Relaxed structures from a DFT study of the reaction RuCl2(CO)3* → RuCl(CO)3* + Cl* on Al-terminated RuAl(100) precovered with 3.7 C2H5 per nm²

They can include metastable forms and reference structures, such as a clean host or a free molecule. Learned potentials proposed many of the starting structures, and made any amorphous part.

A slab (Al48C8H20Ru36), relaxed in rev-vdW-DF2 with the first 48 atoms held:
112
Lattice="10.7907 0 0 -4.1503 9.9606 0 0 0 27.5" pbc="T T F"
Al 0 0 6
Al 4.15 0.83 6
Al 8.3 1.66 6
Al 1.66 2.49 6
Al 5.81 3.32 6
Al -0.83 4.15 6
Al 3.32 4.98 6
Al 7.471 5.81 6
Al 0.83 6.64 6
Al 4.98 7.471 6
Al -1.66 8.3 6
Al 2.49 9.131 6
Ru 2.075 0.415 7.496
Ru 6.225 1.245 7.496
Ru -0.415 2.075 7.496
Ru 3.735 2.905 7.496
Ru 7.886 3.735 7.496
Ru 1.245 4.565 7.496
Ru 5.395 5.395 7.496
Ru -1.245 6.225 7.496
Ru 2.905 7.056 7.496
Ru 7.055 7.886 7.496
Ru 0.415 8.716 7.496
Ru 4.565 9.546 7.496
Al 0 0 8.993
Al 4.15 0.83 8.993
Al 8.3 1.66 8.993
Al 1.66 2.49 8.993
Al 5.81 3.32 8.993
Al -0.83 4.15 8.993
Al 3.32 4.98 8.993
Al 7.471 5.81 8.993
Al 0.83 6.64 8.993
Al 4.98 7.471 8.993
Al -1.66 8.3 8.993
Al 2.49 9.131 8.993
Ru 2.075 0.415 10.489
Ru 6.225 1.245 10.489
Ru -0.415 2.075 10.489
Ru 3.735 2.905 10.489
Ru 7.886 3.735 10.489
Ru 1.245 4.565 10.489
Ru 5.395 5.395 10.489
Ru -1.245 6.225 10.489
Ru 2.905 7.056 10.489
Ru 7.055 7.886 10.489
Ru 0.415 8.716 10.489
Ru 4.565 9.546 10.489
Al -0.004 0.015 11.972
Al 4.148 0.844 11.979
Al 8.318 1.667 11.969
Al 1.673 2.488 12.002
Al 5.803 3.315 11.976
Al -0.816 4.166 12.001
Al 3.299 4.966 11.998
Al 7.466 5.81 11.971
Al 0.824 6.619 11.984
Al 4.992 7.471 11.961
Al -1.655 8.297 11.991
Al 2.475 9.124 11.964
Ru 2.073 0.405 13.511
Ru 6.237 1.24 13.507
Ru -0.379 2.128 13.545
Ru 7.91 3.738 13.512
Ru 5.366 5.388 13.501
Ru -1.261 6.226 13.529
Ru 2.912 7.04 13.492
Ru 7.083 7.899 13.513
Ru 0.385 8.709 13.532
Ru 4.554 9.544 13.499
Ru 3.706 2.936 13.577
Ru 1.25 4.51 13.588
Al -0.008 0.019 14.761
Al 4.147 0.847 14.767
Al 8.331 1.67 14.773
Al 5.819 3.324 14.776
Al 7.441 5.805 14.774
Al 0.83 6.612 14.758
Al 5.003 7.47 14.757
Al 2.474 9.102 14.774
Al 1.685 2.462 15.142
Al -0.828 4.191 15.096
Al 3.309 5.016 15.085
Al -1.667 8.29 15.09
H 2.018 0.832 16.971
H 0.445 1.58 17.144
C 1.528 1.818 17.061
C -0.979 4.301 17.105
C 3.435 5.293 17.076
H 7.941 5.455 17.117
C -1.654 8.21 17.111
H 3.341 6.382 17.259
H -0.278 5.086 17.449
H 5.589 5.366 17.439
H -1.111 7.284 17.381
H 4.923 3.723 17.466
H 7.732 3.734 17.481
H 2.547 4.842 17.546
H 7.115 7.426 17.472
H -1.02 9.031 17.497
H -0.609 3.364 17.552
C 8.413 4.588 17.636
C 4.709 4.777 17.744
H -3.546 9.178 17.654
C -3.008 8.23 17.827
C 1.998 2.446 18.374
H 3.078 2.649 18.36
H 1.485 3.395 18.592
H 8.383 4.847 18.709
H 4.671 4.802 18.847
H -2.917 8.11 18.921
H 1.808 1.774 19.229
